Calculated properties

[r2SCAN meta-GGA] La2SeS3 (Pc): ΔH_mix relative to LaSe2 (P21/c) and LaS2 (P21/c) = 0.575 meV/atom
[DFT (PBEsol)] La4Se3S5 (P1): ΔH_mix relative to LaSe2 (P21/c) and LaS2 (P21/c) = 7.504 meV/atom
[MACE-MPA-0 (machine-learned potential)] La4SSe7 (P1): ΔH_mix relative to LaSe2 (P21/c) and LaS2 (P21/c) = -1.305 meV/atom